Relaxed structures from a DFT study of a Ge vacancy near the interface of GeO2 on Ge(001)

They can include metastable forms and reference structures, such as a clean host or a free molecule. Learned potentials proposed many of the starting structures, and made any amorphous part.

A periodic cell (Ge247H12O126, charge +1, net moment 1 μB), relaxed in HSE06:
385
Lattice="11.3532 11.3532 0 -11.3532 11.3532 0 0.4811 -0.3806 28.5721" pbc="T T T"
O 8.132 13.395 -0.002
H -7.046 9.299 0.076
H 4.312 9.309 0.07
O -6.364 16.205 0.142
O 4.998 16.2 0.154
O -5.55 11.9 0.577
O 5.787 11.915 0.57
O -2.78 8.24 0.821
O -2.793 19.593 0.818
O -8.208 14.188 0.853
O 3.148 14.187 0.853
H -0.197 5.44 1.041
H -0.206 16.801 1.041
Ge 2.003 7.427 1.303
Ge -1.597 9.477 1.336
Ge -4.161 12.714 1.329
Ge 7.184 12.712 1.325
Ge 2.001 18.769 1.309
Ge -1.606 20.828 1.329
Ge -9.396 13.007 1.45
Ge 1.957 13.006 1.443
Ge -1.177 4.374 1.537
Ge -7.512 9.164 1.51
Ge 3.84 9.167 1.5
Ge -7.094 15.391 1.529
Ge 4.263 15.384 1.536
Ge -1.181 15.73 1.538
Ge -3.908 7.116 1.662
Ge -3.918 18.468 1.663
Ge 0.178 8.388 2.683
Ge -8.321 11.178 2.724
Ge -2.76 11.195 2.669
Ge 3.03 11.174 2.719
Ge 8.583 11.189 2.668
Ge 0.166 19.74 2.685
Ge 0.158 2.749 2.759
Ge 2.917 5.64 2.768
Ge -5.465 14.137 2.842
Ge 0.159 14.102 2.754
Ge 5.888 14.126 2.85
Ge 2.924 16.985 2.779
Ge -5.628 8.357 2.867
Ge 5.714 8.357 2.867
Ge -2.627 5.591 3.035
Ge -2.636 16.946 3.034
Ge -1.293 12.618 4.097
Ge 10.056 12.611 4.091
Ge 1.525 4.194 4.201
Ge -9.851 9.875 4.158
Ge -4.18 9.864 4.18
Ge 1.502 9.878 4.163
Ge 7.159 9.86 4.184
Ge -6.883 12.609 4.173
Ge 4.464 12.595 4.177
Ge 1.524 15.537 4.206
Ge -4.109 4.158 4.321
Ge 4.375 6.913 4.287
Ge -1.155 7.035 4.283
Ge -4.118 15.521 4.324
Ge 4.393 18.261 4.288
Ge -1.183 18.394 4.295
Ge -8.357 14.083 5.549
Ge -2.657 2.68 5.608
Ge 2.937 8.419 5.598
Ge 8.613 8.449 5.611
Ge -2.692 8.454 5.582
Ge 0.095 11.255 5.607
Ge -2.656 14.047 5.605
Ge 2.996 14.063 5.556
Ge 2.948 19.772 5.586
Ge 0.087 22.601 5.6
Ge 0.186 5.578 5.704
Ge 5.827 11.242 5.684
Ge -5.515 11.254 5.669
Ge -5.567 16.9 5.723
Ge 0.18 16.938 5.691
Ge 5.81 16.893 5.724
Ge -1.261 4.124 7.04
Ge -4.079 7.017 7.028
Ge -6.959 9.812 7.019
Ge 4.367 9.811 7.047
Ge 10.038 9.836 7.044
Ge -9.8 12.677 6.971
Ge 1.543 12.671 7.002
Ge -1.273 15.504 7.032
Ge 1.586 7.004 7.095
Ge 7.185 7.027 7.078
Ge -1.305 9.847 7.053
Ge -4.08 12.668 7.054
Ge 7.27 12.654 7.062
Ge -6.982 15.465 7.081
Ge 4.379 15.451 7.066
Ge 1.592 18.354 7.074
Ge -2.675 5.566 8.435
Ge -5.516 8.411 8.447
Ge -8.391 11.248 8.393
Ge 2.96 11.238 8.446
Ge 0.165 14.108 8.446
Ge -2.706 16.947 8.421
Ge 0.123 19.759 8.443
Ge 0.152 2.708 8.454
Ge 2.973 5.558 8.52
Ge 0.121 8.41 8.469
Ge 8.646 11.229 8.498
Ge -2.689 11.263 8.497
Ge -5.523 14.068 8.461
Ge 5.831 14.06 8.461
Ge 2.999 16.917 8.482
Ge 5.719 8.409 8.555
Ge -4.106 4.168 9.837
Ge -9.78 9.821 9.82
Ge -6.965 12.636 9.829
Ge -4.128 15.55 9.831
Ge -1.249 1.286 9.881
Ge 1.553 4.127 9.909
Ge -6.911 6.982 9.874
Ge -1.247 6.957 9.901
Ge -4.109 9.828 9.891
Ge 1.534 9.821 9.893
Ge 7.207 9.818 9.916
Ge -1.265 12.716 9.869
Ge 4.378 12.657 9.857
Ge 1.572 15.503 9.898
Ge -1.298 18.342 9.865
Ge 4.253 6.997 10.056
Ge -2.677 2.755 11.222
Ge -8.346 8.429 11.25
Ge 3.001 2.683 11.284
Ge -5.51 5.553 11.29
Ge 5.822 5.575 11.301
Ge -2.674 8.396 11.289
Ge 8.649 8.397 11.317
Ge -5.59 11.226 11.274
Ge 5.748 11.232 11.287
Ge 11.537 11.2 11.272
Ge 0.17 11.293 11.258
Ge 3.016 14.087 11.314
Ge -2.68 14.178 11.25
Ge 0.134 16.937 11.276
Ge 0.214 5.586 11.368
Ge 2.706 8.406 11.597
Ge -4.145 12.725 12.546
Ge -1.157 9.793 12.634
Ge 7.182 12.739 12.59
Ge 1.584 18.364 12.635
Ge -1.251 4.128 12.696
Ge 4.43 4.119 12.676
Ge -4.107 6.973 12.696
Ge 7.219 6.978 12.736
Ge 10.125 9.804 12.7
Ge -9.728 12.572 12.7
Ge 1.635 12.62 12.721
Ge -1.254 15.533 12.732
Ge 4.427 15.518 12.74
Ge -6.974 9.818 12.754
Ge 4.34 9.847 12.796
Ge 0.626 8.336 13.757
Ge -2.698 11.296 13.882
Ge 8.625 11.329 13.9
Ge 0.203 2.645 14.042
Ge -2.636 5.603 14.089
Ge 2.985 5.564 14.068
Ge -5.564 8.358 14.128
Ge 0.228 14.07 14.066
Ge 2.963 16.968 14.087
Ge 0.233 19.733 14.132
Ge 5.771 8.387 14.15
Ge -5.5 14.058 14.156
Ge 5.878 14.113 14.152
Ge -2.675 16.965 14.155
Ge -8.371 11.205 14.264
Ge 3.043 11.299 14.3
Ge -0.935 6.977 15.222
Ge -4.012 9.83 15.291
Ge 7.305 9.873 15.318
Ge -1.266 12.619 15.332
Ge 1.622 4.084 15.414
Ge 10.06 12.621 15.389
Ge -4.065 15.492 15.537
Ge 1.624 15.489 15.496
Ge -4.06 4.221 15.554
Ge 4.243 7.032 15.584
Ge 1.64 9.735 15.622
Ge -6.814 12.566 15.615
Ge -1.18 18.323 15.561
Ge 4.271 18.392 15.606
Ge 4.557 12.672 15.674
Ge 1.545 21.124 15.733
Ge -2.037 8.898 16.37
Ge 9.16 8.95 16.563
Ge -0.383 10.761 16.603
Ge 10.881 10.776 16.73
Ge -2.371 2.955 16.779
Ge 0.038 5.314 16.768
Ge 5.649 5.42 16.848
Ge -2.387 14.212 16.797
Ge 3.362 3.002 16.89
Ge -5.293 11.1 16.896
Ge 6.054 11.166 16.91
Ge 3.337 14.417 16.926
Ge -0.009 16.625 16.894
Ge 5.641 16.834 16.866
O -1.253 4.221 17.263
Ge 2.982 8.402 17.296
O -1.272 15.46 17.296
Ge 2.951 19.749 17.282
O 4.538 4.192 17.475
O 4.503 15.628 17.499
H -4.413 11.976 17.788
H 6.97 11.997 17.809
O -2.709 8.411 17.937
H 0.657 5.786 18.061
O 6.308 6.467 18.116
O -4.996 6.432 18.171
O 8.424 8.795 18.172
O -0.33 11.489 18.226
H 0.579 16.983 18.238
O 2.506 2.483 18.34
O -2.875 13.503 18.342
O 8.514 13.578 18.32
Ge -6.641 9.716 18.389
Ge 4.737 9.747 18.388
O 10.816 11.474 18.366
O 2.548 13.845 18.396
O 2.181 7.429 18.615
O 2.097 18.776 18.566
O -7.364 11.078 19.248
O 3.972 11.075 19.262
O -0.664 18.822 19.335
O -0.556 7.378 19.464
Ge -2.057 8.28 19.541
O -5.779 8.751 19.601
O 5.556 8.756 19.61
O -4.57 15.294 19.552
O 6.767 15.276 19.566
Ge -4.963 7.215 19.728
Ge 6.354 7.212 19.707
O 1.15 9.688 19.704
Ge -2.147 19.713 19.663
O 1.105 21.051 19.695
Ge -0.221 10.762 19.799
Ge -3.087 14.383 19.831
Ge 8.272 14.404 19.829
Ge 0.966 19.319 19.8
Ge 1.057 7.959 19.865
Ge 11.081 10.752 19.922
Ge 2.61 2.95 20.022
Ge 2.637 14.321 20.069
O -1.703 4.034 20.201
O 3.875 4.123 20.218
O -1.663 9.851 20.209
O -1.685 15.342 20.175
O 3.882 15.514 20.289
O 1.129 3.75 20.42
O 7.962 7.404 20.4
O -3.347 7.474 20.369
O 9.719 9.805 20.508
O 1.148 15.108 20.477
Ge -5.84 15.764 20.681
Ge 5.534 15.774 20.72
O -5.676 6.146 20.924
O 5.601 6.138 20.867
Ge -7.366 11.582 20.906
Ge 3.996 11.582 20.918
O 0.147 12.029 20.898
O 0.169 0.676 20.977
O -8.482 12.907 21.022
O 2.89 12.912 21.056
O 8.052 13.274 21.135
O -3.325 13.287 21.159
Ge -0.361 3.898 21.303
O -5.756 12.088 21.331
O 5.615 12.079 21.324
Ge -0.37 15.217 21.313
O 1.343 7.567 21.539
O 1.243 18.878 21.462
O -7.816 10.229 21.891
O 3.544 10.226 21.899
O -0.379 5.407 22.121
Ge -4.786 13.295 22.115
Ge 6.599 13.278 22.105
O -5.473 14.903 22.153
O 5.916 14.888 22.175
O -0.433 16.716 22.152
O -0.657 14.019 22.535
O -0.626 2.727 22.554
O -5.657 8.407 22.586
O 5.692 8.385 22.592
Ge -0.074 12.383 22.591
Ge -0.084 1.08 22.651
Ge 0.474 6.726 22.818
Ge 0.439 18.055 22.791
Ge -6.907 9.501 23.182
Ge 4.449 9.49 23.188
O -1.198 11.233 23.206
O 10.099 11.336 23.268
O 3.409 2.864 23.636
O -0.879 7.539 23.624
O 1.331 12.329 23.625
O 3.391 14.238 23.619
O -0.895 18.88 23.613
O 1.322 0.987 23.677
O -3.631 6.43 23.699
O -4.391 12.917 23.748
O 7.004 12.886 23.734
O -3.64 17.77 23.718
Ge -5.221 7.176 23.776
Ge 6.128 7.168 23.794
O 1.731 6.265 23.94
O 1.73 17.621 23.884
H 3.917 3.578 24.031
O 4.687 6.145 24.006
H 3.915 14.921 24.046
O 4.688 17.507 23.981
O -8.097 8.631 24.112
O 3.264 8.629 24.131
O -6.292 10.827 24.133
O 5.073 10.821 24.125
Ge 2.113 2.235 24.606
Ge -2.101 6.716 24.604
Ge 3.211 6.949 24.592
O -3.405 10.401 24.578
O 7.952 10.381 24.636
Ge -4.774 11.477 24.643
Ge 6.588 11.467 24.647
Ge 2.094 13.583 24.57
Ge -2.107 18.069 24.613
Ge 3.203 18.301 24.559
Ge -1.792 11.071 24.848
O 0.981 3.517 24.914
Ge 9.555 11.074 24.911
O 0.943 14.85 24.879
O -1.305 5.243 25.113
O -1.315 16.601 25.137
O -5.294 8.233 25.175
O 6.053 8.238 25.183
O -0.922 9.79 25.628
O 10.486 9.781 25.596
H -1.782 12.374 25.62
H 9.548 12.334 25.752
Ge -0.118 4.306 25.99
O -2.618 7.607 26.029
O -8.546 12.858 26.027
O 2.79 12.868 26
Ge -0.122 15.646 25.985
O -2.616 18.982 26.027
O 3.091 6.729 26.322
O -4.915 12.014 26.297
O 6.419 12.027 26.292
O 3.079 18.072 26.288
Ge -4.251 8.003 26.535
Ge 7.105 8.017 26.539
O -9.651 10.186 26.503
O 1.674 10.22 26.47
O -0.984 3.02 26.812
O -0.987 14.364 26.813
O 0.471 7.752 26.945
Ge 0.171 9.461 26.914
Ge 0.182 20.797 26.916
O 0.465 19.085 26.962
Ge -8.686 11.499 27.088
Ge 2.655 11.514 27.069
O 0.85 5.119 27.207
O 0.87 16.447 27.191
O -4.957 6.605 27.29
O 6.406 6.612 27.289
Ge 1.729 6.631 27.441
O 4.193 10.777 27.447
Ge 1.737 17.966 27.431
O -4.449 9.442 27.5
O 6.895 9.456 27.503
O -7.143 10.772 27.461
Ge 5.93 10.936 27.548
Ge -5.407 10.924 27.554
O -3.259 4.335 27.683
O -3.262 15.687 27.684
Ge -2.007 3.229 28.226
Ge -2.009 14.581 28.226
Ge -4.415 5.413 28.448
Ge -4.419 16.767 28.445
O -0.53 21.262 28.447
O -0.509 9.915 28.462
O -9.555 12.001 28.515
O 1.795 12.016 28.502
O -2.74 13.013 28.569

A periodic cell (Ge247H12O126), relaxed in HSE06:
385
Lattice="11.3532 11.3532 0 -11.3532 11.3532 0 0.4811 -0.3806 28.5721" pbc="T T T"
O -3.206 13.392 0.007
H -7.017 9.303 0.088
H 4.323 9.316 0.077
O -6.353 16.212 0.149
O 5.02 16.201 0.161
O -5.529 11.895 0.574
O 5.793 11.93 0.563
O -2.759 8.247 0.826
O -2.782 19.598 0.827
O -8.194 14.193 0.855
O 3.167 14.192 0.863
H -0.179 5.441 1.042
H -0.197 16.802 1.048
Ge 2.015 7.431 1.308
Ge -4.147 12.712 1.339
Ge 7.195 12.718 1.324
Ge 2.024 18.774 1.322
Ge -1.594 20.834 1.335
Ge -1.577 9.48 1.357
Ge -1.159 4.378 1.543
Ge -7.49 9.171 1.52
Ge 3.853 9.171 1.509
Ge -9.38 13.011 1.454
Ge 1.973 13.012 1.452
Ge -7.081 15.395 1.536
Ge 4.284 15.389 1.546
Ge -1.168 15.731 1.554
Ge -3.887 7.123 1.672
Ge -3.906 18.474 1.675
Ge 0.195 8.388 2.7
Ge -8.304 11.184 2.732
Ge -2.743 11.197 2.686
Ge 3.044 11.178 2.729
Ge 8.595 11.197 2.673
Ge 0.181 19.747 2.69
Ge 0.174 2.752 2.767
Ge 2.93 5.644 2.776
Ge -5.453 14.139 2.849
Ge 0.178 14.105 2.768
Ge 2.954 16.991 2.794
Ge -5.606 8.363 2.88
Ge 5.725 8.362 2.878
Ge 5.909 14.131 2.86
Ge -2.606 5.596 3.044
Ge -2.624 16.95 3.046
Ge -1.274 12.618 4.114
Ge 10.072 12.617 4.103
Ge 1.54 4.198 4.213
Ge -9.832 9.878 4.166
Ge -4.157 9.862 4.2
Ge 1.52 9.88 4.177
Ge 7.17 9.869 4.191
Ge -6.869 12.614 4.185
Ge 4.48 12.602 4.185
Ge 1.542 15.55 4.213
Ge -4.084 4.161 4.333
Ge 4.386 6.917 4.299
Ge -1.134 7.034 4.301
Ge -4.108 15.523 4.334
Ge 4.432 18.261 4.311
Ge -1.173 18.405 4.303
Ge -2.633 2.691 5.628
Ge -8.383 8.416 5.59
Ge 2.951 8.423 5.617
Ge -2.663 8.455 5.606
Ge 8.618 8.455 5.622
Ge 0.115 11.254 5.628
Ge -2.643 14.05 5.612
Ge -8.342 14.088 5.564
Ge 3.018 14.082 5.559
Ge 0.104 22.605 5.609
Ge 0.207 5.581 5.724
Ge 5.841 11.25 5.695
Ge -5.499 11.256 5.678
Ge -5.559 16.902 5.737
Ge 0.191 16.947 5.695
Ge -5.489 5.55 5.759
Ge -6.934 9.8 7.022
Ge 10.049 9.841 7.05
Ge -9.781 12.674 6.985
Ge 1.56 12.698 6.999
Ge -1.269 15.519 7.035
Ge -1.23 4.127 7.07
Ge -4.003 7.01 7.09
Ge 1.606 7.005 7.12
Ge 7.181 7.04 7.094
Ge -1.278 9.839 7.084
Ge 4.377 9.826 7.06
Ge -4.064 12.668 7.062
Ge 7.287 12.662 7.071
Ge -6.974 15.471 7.102
Ge 4.407 15.464 7.074
Ge 1.607 18.359 7.078
Ge -8.373 11.226 8.392
Ge 2.979 11.282 8.44
Ge 0.171 14.127 8.443
Ge -2.714 16.95 8.428
Ge 0.129 19.756 8.447
Ge 0.177 2.701 8.476
Ge -2.559 5.586 8.537
Ge -5.481 8.41 8.459
Ge 0.164 8.415 8.515
Ge 8.656 11.23 8.506
Ge -2.67 11.267 8.507
Ge -5.514 14.06 8.468
Ge 5.865 14.086 8.471
Ge 3.017 16.926 8.487
Ge 2.98 5.557 8.554
Ge 5.703 8.413 8.582
Ge -9.77 9.81 9.823
Ge -6.931 12.589 9.821
Ge -4.147 15.564 9.841
Ge -1.234 1.277 9.888
Ge 1.589 4.087 9.942
Ge -4.062 4.181 9.858
Ge -6.888 6.985 9.879
Ge -4.065 9.808 9.904
Ge 7.206 9.828 9.92
Ge 1.56 9.885 9.886
Ge -1.265 12.749 9.866
Ge 4.4 12.69 9.856
Ge 1.579 15.518 9.898
Ge -1.303 18.345 9.867
Ge -1.067 6.94 10.065
Ge 4.215 7.027 10.103
Ge -2.636 2.763 11.239
Ge 0.166 11.335 11.246
Ge -2.694 14.189 11.248
Ge -5.482 5.564 11.299
Ge 5.774 5.56 11.315
Ge -8.332 8.424 11.253
Ge -2.612 8.397 11.318
Ge 8.632 8.39 11.319
Ge -5.553 11.203 11.28
Ge 5.764 11.265 11.288
Ge -8.309 13.976 11.273
Ge 3.025 14.108 11.314
Ge 0.131 16.942 11.278
Ge 0.188 22.534 11.277
Ge 0.481 5.524 11.615
Ge 2.655 8.501 11.628
Ge -4.159 12.745 12.556
Ge 7.205 12.755 12.591
Ge 1.587 18.365 12.634
Ge -1.203 4.103 12.726
Ge 4.373 4.105 12.699
Ge -4.073 6.979 12.705
Ge 7.183 6.973 12.726
Ge 10.114 9.793 12.698
Ge -1.158 9.862 12.653
Ge -9.722 12.548 12.701
Ge 1.636 12.649 12.718
Ge -1.268 15.542 12.729
Ge 4.44 15.534 12.739
Ge -6.96 9.81 12.758
Ge 4.344 9.896 12.778
Ge 2.629 5.541 13.732
Ge 0.636 8.46 13.74
Ge -2.708 11.335 13.882
Ge 8.594 11.295 13.903
Ge 0.183 2.573 14.072
Ge -2.594 5.612 14.091
Ge -5.543 8.358 14.13
Ge 5.693 8.359 14.124
Ge -5.532 14.055 14.139
Ge 0.219 14.086 14.065
Ge 5.896 14.133 14.146
Ge -2.709 16.962 14.142
Ge 2.967 16.974 14.09
Ge 0.223 19.725 14.127
Ge -8.365 11.188 14.269
Ge 3.053 11.341 14.296
Ge -0.884 7.005 15.198
Ge -3.994 9.837 15.29
Ge 7.253 9.829 15.299
Ge -1.289 12.656 15.341
Ge 1.618 4.037 15.378
Ge 4.043 6.954 15.399
Ge 10.025 12.578 15.401
Ge -4.045 4.24 15.545
Ge -4.121 15.511 15.53
Ge 1.619 15.497 15.496
Ge -1.2 18.31 15.538
Ge 1.632 9.806 15.631
Ge -6.82 12.556 15.625
Ge 4.278 18.399 15.605
Ge 4.571 12.7 15.666
Ge 1.532 21.114 15.733
Ge -2.01 8.913 16.357
Ge 9.128 8.925 16.537
Ge -0.391 10.809 16.609
Ge 0.056 5.296 16.723
Ge 5.514 5.439 16.736
Ge 10.85 10.74 16.733
Ge -2.37 2.957 16.765
Ge 3.319 2.981 16.847
Ge -2.428 14.251 16.787
Ge -5.292 11.088 16.892
Ge 6.042 11.16 16.891
Ge 3.341 14.43 16.923
Ge -0.025 16.631 16.884
Ge 5.647 16.837 16.862
O -1.26 4.234 17.241
Ge 2.961 8.367 17.216
O -1.297 15.482 17.303
Ge 2.939 19.744 17.281
O 4.474 4.19 17.445
O 4.5 15.644 17.505
H -4.425 11.959 17.801
H 6.975 11.961 17.799
O -2.697 8.418 17.92
H 0.673 5.771 18.017
O 6.17 6.515 17.997
O -4.981 6.417 18.176
O 8.403 8.773 18.152
O -0.356 11.521 18.243
H 0.571 16.992 18.225
O 2.471 2.441 18.302
Ge 4.704 9.73 18.334
O -2.894 13.522 18.334
O 8.517 13.578 18.308
Ge -6.642 9.701 18.381
O 10.757 11.42 18.377
O 2.554 13.85 18.393
O 2.175 7.424 18.576
O 2.08 18.776 18.568
O 3.935 11.049 19.23
O -7.374 11.057 19.245
O -0.689 18.791 19.34
O -0.56 7.363 19.452
Ge -2.055 8.275 19.525
O -4.575 15.331 19.531
Ge 6.292 7.197 19.611
O -5.795 8.731 19.604
O 5.541 8.766 19.569
O 6.743 15.248 19.555
Ge -2.188 19.666 19.643
Ge -4.961 7.206 19.728
O 1.142 9.678 19.659
O 1.061 21.033 19.737
Ge 1.056 7.95 19.827
Ge -0.221 10.756 19.793
Ge -3.108 14.399 19.821
Ge 8.26 14.395 19.815
Ge 0.941 19.298 19.8
Ge 11.018 10.713 19.938
Ge 2.57 2.909 19.979
Ge 2.635 14.316 20.068
O -1.734 4.045 20.206
O 3.846 4.066 20.19
O -1.658 9.84 20.211
O -1.697 15.339 20.191
O 7.907 7.328 20.318
O 3.865 15.526 20.302
O 1.097 3.725 20.382
O -3.345 7.478 20.36
O 9.662 9.749 20.519
O 1.136 15.08 20.486
Ge -5.879 15.766 20.635
Ge 5.526 15.76 20.716
O 5.509 6.144 20.774
O -5.657 6.13 20.931
Ge -7.398 11.572 20.896
Ge 3.995 11.559 20.882
O 0.187 11.996 20.912
O 0.09 0.657 20.977
O -8.546 12.87 20.994
O 2.913 12.908 21.049
O -3.367 13.3 21.145
O 8.051 13.257 21.117
Ge -0.376 3.898 21.285
O 5.62 12.046 21.291
O -5.801 12.111 21.333
Ge -0.382 15.191 21.323
O 1.343 7.572 21.509
O 1.237 18.831 21.453
O -7.827 10.222 21.896
O 3.545 10.211 21.879
O -0.374 5.409 22.101
Ge 6.594 13.249 22.08
Ge -4.826 13.321 22.102
O -5.501 14.935 22.124
O 5.907 14.857 22.162
O -0.431 16.674 22.194
O -0.675 13.98 22.532
Ge -0.122 1.082 22.65
O -0.63 2.739 22.552
O -5.658 8.405 22.583
O 5.698 8.376 22.59
Ge -0.049 12.36 22.596
Ge 0.479 6.73 22.79
Ge 0.439 18.03 22.795
Ge -6.907 9.499 23.181
Ge 4.448 9.481 23.169
O -1.151 11.194 23.221
O 10.051 11.36 23.288
O 3.399 2.821 23.612
O -0.871 7.539 23.612
O 1.359 12.337 23.626
O 3.392 14.267 23.621
O -0.893 18.866 23.611
O 1.284 0.976 23.677
O -3.626 6.427 23.684
O -4.431 12.946 23.739
O 7.005 12.856 23.71
O -3.638 17.768 23.726
Ge -5.216 7.173 23.767
Ge 6.13 7.166 23.8
O 1.735 6.263 23.914
O 1.733 17.616 23.895
H 3.895 3.555 23.985
O 4.689 6.141 24.001
O 4.692 17.504 23.979
O -8.093 8.627 24.115
O 3.264 8.624 24.117
O -6.294 10.823 24.137
O 5.071 10.81 24.112
H 3.925 14.94 24.051
O -3.408 10.428 24.546
Ge 2.1 2.215 24.595
Ge -2.094 6.711 24.587
Ge 3.209 6.944 24.579
Ge -4.781 11.496 24.631
Ge 6.584 11.453 24.641
Ge 2.104 13.599 24.573
Ge -2.105 18.068 24.62
Ge 3.208 18.297 24.562
O 7.947 10.364 24.666
Ge -1.793 11.079 24.847
O 1.002 3.522 24.92
Ge 9.547 11.067 24.937
O 0.931 14.848 24.875
O -1.299 5.235 25.093
O -5.284 8.226 25.17
O 6.048 8.232 25.19
O -1.318 16.606 25.166
O 10.518 9.783 25.585
H -1.788 12.4 25.591
O -0.97 9.804 25.684
H 9.534 12.312 25.799
Ge -0.112 4.31 25.983
O -2.612 7.592 26.017
O -8.553 12.834 26.011
O 2.807 12.895 26.006
Ge -0.115 15.648 25.997
O -2.612 18.998 26.024
O 3.09 6.724 26.309
O -4.904 12.021 26.291
O 6.404 12.029 26.279
O 3.089 18.072 26.292
O 1.651 10.272 26.447
Ge -4.239 7.999 26.529
Ge 7.107 8.023 26.542
O -9.627 10.158 26.53
O -0.974 3.024 26.81
O -0.976 14.366 26.828
O 0.492 7.777 26.932
Ge 0.174 9.483 26.926
Ge 0.192 20.787 26.922
O 0.469 19.074 26.975
Ge -8.675 11.489 27.092
Ge 2.658 11.536 27.069
O 0.84 5.138 27.201
O 0.892 16.44 27.195
O -4.945 6.611 27.301
O 6.423 6.613 27.294
Ge 1.735 6.642 27.439
O 4.189 10.78 27.444
Ge 1.752 17.963 27.442
O -4.429 9.447 27.482
O 6.893 9.463 27.503
O -7.124 10.777 27.461
Ge -5.388 10.928 27.549
Ge 5.927 10.943 27.547
O -3.239 4.348 27.687
O -3.251 15.686 27.7
Ge -1.991 3.236 28.23
Ge -1.996 14.582 28.243
O -0.534 21.263 28.442
Ge -4.397 5.42 28.458
O -0.466 9.921 28.494
O -9.539 12.005 28.516
O 1.808 12.033 28.507
Ge -4.406 16.771 28.457
O 8.622 13.023 28.568
